First-principles data

With r²SCAN, we obtain for Ni2Zn10Ag15Au6 (P1) (well-separated dopants) a shortest distance between the two Ni atoms of 4.831 Å.

Calculations on NiAl7Cu4O16 (C222_1) (middle dopant–dopant configuration) with r²SCAN (remark: doubtful) yield a shortest distance between the two Ni atoms of 4.849 Å.

Calculations on NiAl7Pd6Pt2La4 (C2) (dopants close together) with r²SCAN yield a shortest distance between the two Ni atoms of 2.772 Å.

With r²SCAN, we obtain for Ta8NiB6 (C2/m) (far pair) a shortest distance between the two Ni atoms of 4.110 Å.

With HSE06, we obtain for NiAl5Ca4O13 (P1) (well-separated dopants) a shortest distance between the two Ni atoms of 5.418 Å.

With r²SCAN, we obtain for Pt16Ni2Nb9 (Immm) (dopants close together) a shortest distance between the two Ni atoms of 2.713 Å.